Task: estimate the DFT (r2SCAN) result for HoPdSn in P6̄2m, #189.
Answer: real relative permittivity (n² − k²) at 633 nm -1.8 and imaginary relative permittivity (2nk) at 633 nm 18

Task: estimate the DFT (r2SCAN) result for Pt2PdSn in P4/mmm.
Answer: real relative permittivity (n² − k²) at 633 nm -2.0 and imaginary relative permittivity (2nk) at 633 nm 43

Q: What does DFT (r2SCAN) give for Sr₃Ir₂Zn₄ in C2/m, #12?
A: The real relative permittivity (n² − k²) at 633 nm is -3.5 and the imaginary relative permittivity (2nk) at 633 nm is 15.

Q: What does DFT (r2SCAN) give for SrLaCu₄ in Pmmm, #47?
A: The real relative permittivity (n² − k²) at 633 nm is -8.4 and the imaginary relative permittivity (2nk) at 633 nm is 9.4.

Q: What does DFT (r2SCAN) give for Y₄Ga₂C in I4/mmm, #139?
A: The real relative permittivity (n² − k²) at 633 nm is -0.49 and the imaginary relative permittivity (2nk) at 633 nm is 22.

Q: What does DFT (r2SCAN) give for Zr₅Nb in P6̄2m, #189?
A: The real relative permittivity (n² − k²) at 633 nm is -6.9 and the imaginary relative permittivity (2nk) at 633 nm is 32.

Task: estimate the r2SCAN+rVV10 result for WMoTeS3 in P3m1.
Answer: real relative permittivity (n² − k²) at 633 nm 17 and imaginary relative permittivity (2nk) at 633 nm 7.8

Task: estimate the DFT (r2SCAN) result for Ta₂Fe₃Si in P6₃/mmc, #194.
Answer: real relative permittivity (n² − k²) at 633 nm 0.36 and imaginary relative permittivity (2nk) at 633 nm 25

Task: estimate the DFT (r2SCAN) result for LaRhSn in Pnma, #62.
Answer: real relative permittivity (n² − k²) at 633 nm 2.6 and imaginary relative permittivity (2nk) at 633 nm 15

Task: estimate the DFT (r2SCAN) result for Mg₂Cu₂Zn in Immm, #71.
Answer: real relative permittivity (n² − k²) at 633 nm -16 and imaginary relative permittivity (2nk) at 633 nm 9.6

Task: estimate the DFT (r2SCAN) result for Zr3RhN in Cmcm.
Answer: real relative permittivity (n² − k²) at 633 nm -2.8 and imaginary relative permittivity (2nk) at 633 nm 19

Q: What does DFT (r2SCAN) give for WFe₂Be in Fm3̄m, #225?
A: The real relative permittivity (n² − k²) at 633 nm is 9.1 and the imaginary relative permittivity (2nk) at 633 nm is 27.